compound & space group & system & method & remark & result \\
\hline
monoclinic K4InBr2Cl3 & C2/m & - & HSE12s & - & calculated band gap 3.97 eV \\
rhombohedral Au5Sn(10-10) surface & R32 & 8.8 Å film & GGA-PBEsol & - & mean distance to the nearest neighbour 2.752 Å; distance between the film's outermost nuclei 7.422 Å; shortest distance between two atoms 2.664 Å \\
tetragonal Ti2Au2AlTl & P-4m2 & - & PET-OMat-S+D3(BJ) (machine-learned potential) & - & shear modulus (Hill average) 47.46 GPa; Young's modulus (Hill average) 125.3 GPa; energy of mixing from TiAuAl and TiAuTl in the F-43m structure -4.557 meV/atom; Poisson's ratio (Hill average) 0.321; longitudinal speed of sound in a polycrystal 4.201 km/s; transverse speed of sound in a polycrystal 2.159 km/s \\
rhombohedral KInO2 & R-3m & neutral potassium-site vacancy (VK), 28-atom cell, from the pure elements & MS0 & doubtful: it includes the strain energy of another functional's geometry & formation energy 3.37 eV \\
monoclinic CsRbAuP & P21/m & neutral phosphorus-site vacancy (VP), 32-atom cell, from the pure elements & r²SCAN+D4 & doubtful: it includes the strain energy of another functional's geometry & formation energy 2.97 eV \\
NaTaOCl4 & - & neutral sodium-site vacancy (VNa) in a sheet, 28-atom cell & r²SCAN & - & net spin moment of the cell 1 μB; largest spin moment on one atom 0.068 μB \\
Hf2Zr3N4 & P-3m1 & (10-10) surface, 8.3 Å film & BEEF-vdW & - & density of states within about 0.2 eV of the Fermi level 0.571 states/eV per atom \\
monoclinic LAO(001) surface & C2/c & 11.3 Å film & r²SCAN & - & ionization energy 5.02 eV \\